Calculated properties

r2SCAN with semicore states gives an O atom (bonded to 1 In and 2 Ga at 1.84 to 2.15 Å) in amorphous InGaZnO4 of low density (5.53 g/cm³) (defect-free, quenched sample 6) (remark: such values missed their lab check; a learned potential made the glass) a quadrupole coupling C_Q of ¹⁷O of 5.83 MHz.